Task: estimate the r2SCAN+rVV10 result for a substrate-free ultrathin HfO₂ film (polar orthorhombic Pmn21 parent phase, (110) orientation, 5 cation layers) (1 adsorbed HF per face per 47 Å² surface unit cell, indices based on a 3.4 × 5.1 × 3.8 Å unit cell) (remark: not checked against measurements).
Answer: specific surface energy (mean of both faces, relative to the crystal and free HF at 0 K) 0.86 J m-2, relative energy (references: bulk monoclinic P21/c and free HF, 0 K) 360.5 meV per cation, E(parent bulk) − E(monoclinic P21/c bulk) 109.9 meV per cation and integral adsorption energy per HF, starting from the uncovered film (negative for exothermic uptake) -2.325 eV

Task: estimate the RPBE-D3//r2SCAN+rVV10 result for Hf(MeCp)2Me(OMe) adsorbed on Si0.5Ge0.5(100)-(2×1), with one H on each dimer atom (coverage 0.41 per nm², intact) (remark: not checked against measurements; one random arrangement of the alloy).
Answer: ΔE_ads (negative means binding) -0.60 eV

Task: estimate the LDA result for rutile TiO2 with 1 Er for Ti and 1 interstitial H in 8 formula units (lowest arrangement found, stress-free, space group P1, the ideal rutile cell's axes a ≤ b, single domain at 0 K and fixed strain) (remark: the same calculation in r2SCAN+rVV10 missed its lab check; undoped rutile TiO2 comes out much too soft).
Answer: effective k value along c over ±1 MV/cm 77.7, ΔPc at 1 MV/cm (E ∥ c, stiffer sense) 6.69 μC/cm², energy storage density at 1 MV/cm in the stiffer direction along the c axis 3.31 J/cm³, electric polarisation induced by a 1 MV/cm field in the more polarisable sense of the c axis 6.90 μC/cm² and Wst at 1 MV/cm (field along the softer of ±c) 3.45 J/cm³

Q: What does DD-PBE0 on HSE06 geometries give for Mg on the Si site (Mg_Si) in 4H-silicon carbide (4H polytype, charge +1, spin 3/2, on the quasi-cubic site of Si, about C3v symmetry, nucleus: C with 4 Si at 1.88 to 1.90 Å, 2.93 Å from the atom with the most spin, mean of 3 alike)?
A: The A_iso(¹³C) is 3.51 MHz, the axial component b of the carbon-13 hyperfine tensor (A∥ = a + 2b) is 1.98 MHz and the net unpaired spin inside the atomic Voronoi polyhedron is 0.053 electrons.